Computed values

With SevenNet-l3i5 (machine-learned potential), we obtain for ordered Ba0.5Sr0.5TiO3 (Fm-3m) a mean atomic volume of 12.7 Å³/atom.
With r²SCAN, we obtain for C(Zn) in ZnTe (zinc telluride) (P6_422) (1/12 substitution) a substitution energy of 5.72 eV.
With HSE06, we obtain for the (100) surface of Sr2Pd2Ag (P4/mbm) (14.8 Å film) a DOS near EF (about ±0.2 eV) of 0.335 states/eV per atom.
Calculations on the (001) surface of Cr4AlTe8 (F-43m) (16.6 Å film) with r²SCAN yield a γ_surf of 0.25 J m-2.
Calculations on a two-dimensional structure of ordered Hf0.5Zr0.5S2 (C2/c) (2-layer) with HSE06+D3 yield a calculated bandgap of 1.97 eV.
With rVV10, we obtain for ordered ZrFe4Si1.5Ge0.5 (Amm2) a magnetic moment per atom of 0.45 μB per atom.
With PET-OMat-S+D3(BJ) (machine-learned potential), we obtain for InSbSSe2 (P3m1) a formation enthalpy of -0.44 eV atom⁻¹.
With r²SCAN, we obtain for the Fe2Sb3 (10-11) surface (R-3c) (d_slab = 7.8 Å) (remark: doubtful: it includes the strain energy of another functional's geometry) a γ_surf of 0.85 J m-2.
Calculations on the Co2CuAl3 (101) surface (P4/mmm) (d_slab = 13.4 Å) with MACE-MPA-0 (machine-learned potential) yield a γ_surf of 2.20 J m-2.
Calculations on the CaMnRhP2 (100) surface (I-4m2) (d_slab = 5.9 Å) with GGA-PBEsol (remark: doubtful) yield a WF of 3.94 eV.
With SevenNet-0 (machine-learned potential), we obtain for the Ba2CuP2O8 (001) surface (C2/m) (d_slab = 13.2 Å) (remark: not the ground state) a γ_surf of 0.31 J m-2.
With HSE06, we obtain for the (101) surface of Ca3Ag2Zn (P4/mmm) (13.8 Å film) (remark: doubtful: it includes the strain energy of another functional's geometry) a γ_surf of 0.73 J m-2.
With GGA-PBEsol, we obtain for the CrPd4 (110) surface (I4/m) (d_slab = 8.6 Å) (remark: not the ground state) a DOS near EF (about ±0.2 eV) of 1.223 states/eV per atom, a DOS spin polarization near EF of 61.47 % and a largest atomic spin magnetic moment of 2.880 μB.
Calculations on Sn(As) (site 1 of 4) in In5GaAs4Sb2 (P3m1) (1/12 substitution) with r²SCAN yield a substitution energy of 1.35 eV.
With LDA, we obtain for Ca2Zn7In (P-4m2) (remark: doubtful: it includes the strain energy of another functional's geometry) a formation enthalpy of -0.17 eV atom⁻¹.
Calculations on the ScPdAg (010) surface (Cmcm) (d_slab = 13.7 Å) with r²SCAN yield a DOS near EF (about ±0.2 eV) of 0.670 states/eV per atom.